{"formula": "Cd2HgZnTe4", "sg": "Pm", "xc": "GGA-PBEsol", "longitudinal wave velocity of the polycrystalline aggregate [km/s]": 3.155, "speed of sound (shear waves, polycrystal) [km/s]": 1.556, "Debye characteristic temperature from elastic data [K]": 162.8}
{"formula": "CaAg3Au2", "sg": "Imm2", "xc": "GGA-PBEsol", "longitudinal wave velocity of the polycrystalline aggregate [km/s]": 3.658, "speed of sound (shear waves, polycrystal) [km/s]": 1.762, "Debye characteristic temperature from elastic data [K]": 220.3}
{"formula": "Zr6CdGa", "sg": "Pm-3", "xc": "SevenNet-l3i5 (machine-learned potential)", "longitudinal wave velocity of the polycrystalline aggregate [km/s]": 4.069, "speed of sound (shear waves, polycrystal) [km/s]": 1.767, "Debye characteristic temperature from elastic data [K]": 213.3}
{"formula": "Hf4Au4In3Ga", "sg": "P-43m", "xc": "GGA-PBEsol", "longitudinal wave velocity of the polycrystalline aggregate [km/s]": 4.060, "speed of sound (shear waves, polycrystal) [km/s]": 2.151, "Debye characteristic temperature from elastic data [K]": 258.4}
{"formula": "Ga6P3NSb2", "sg": "Cm", "xc": "GGA-PBEsol", "longitudinal wave velocity of the polycrystalline aggregate [km/s]": 4.992, "speed of sound (shear waves, polycrystal) [km/s]": 2.791, "Debye characteristic temperature from elastic data [K]": 336.5}
{"formula": "Be4Se3O", "sg": "P-43m", "xc": "GGA-PBEsol", "longitudinal wave velocity of the polycrystalline aggregate [km/s]": 6.564, "speed of sound (shear waves, polycrystal) [km/s]": 3.910, "Debye characteristic temperature from elastic data [K]": 535.5}
{"formula": "L12 VNi3", "sg": "Pm-3m", "xc": "SevenNet-l3i5 (machine-learned potential)", "longitudinal wave velocity of the polycrystalline aggregate [km/s]": 5.993, "speed of sound (shear waves, polycrystal) [km/s]": 2.727, "Debye characteristic temperature from elastic data [K]": 409.1}
{"formula": "SrCu4Ag", "sg": "F-43m", "xc": "PET-MAD-S 1.6 (machine-learned potential)", "longitudinal wave velocity of the polycrystalline aggregate [km/s]": 3.713, "speed of sound (shear waves, polycrystal) [km/s]": 1.823, "Debye characteristic temperature from elastic data [K]": 241.7}
{"formula": "BaMn2Sb2O", "sg": "P4/mmm", "xc": "GGA-PBEsol", "longitudinal wave velocity of the polycrystalline aggregate [km/s]": 3.930, "speed of sound (shear waves, polycrystal) [km/s]": 2.132, "Debye characteristic temperature from elastic data [K]": 255.8}
{"formula": "In2Ga2S2TeSe", "sg": "Pm", "xc": "GGA-PBEsol", "longitudinal wave velocity of the polycrystalline aggregate [km/s]": 3.229, "speed of sound (shear waves, polycrystal) [km/s]": 1.949, "Debye characteristic temperature from elastic data [K]": 221.5}
{"formula": "Na2YScSe3S", "sg": "Pm", "xc": "GGA-PBEsol", "longitudinal wave velocity of the polycrystalline aggregate [km/s]": 4.551, "speed of sound (shear waves, polycrystal) [km/s]": 2.678, "Debye characteristic temperature from elastic data [K]": 310.7}
{"formula": "TaNbNi", "sg": "Fmmm", "xc": "GGA-PBEsol", "longitudinal wave velocity of the polycrystalline aggregate [km/s]": 5.173, "speed of sound (shear waves, polycrystal) [km/s]": 2.520, "Debye characteristic temperature from elastic data [K]": 340.0}